Calculated properties

RPBE at r2SCAN's lattice gives a fluorine interstitial next to substitutional boron on the gallium site in α-GaN (net charge 0, C1 with pseudo-Cs symmetry) a B-F bond distance at the defect site of 1.403 Å.